- C_O near the a-Al2O3/a-InGaZn4O7 interface, 1.9 angstroms inside the InGaZn4O7 (amorphous) from interface 1: HISS (remark: one site in one model; shallow levels aren't counted; includes a wider rearrangement of the stack) stable charge state at the a-InGaZn4O7 VBM 6 e, stable charge q with the Fermi energy at the amorphous InGaZn4O7 conduction-band edge -2 e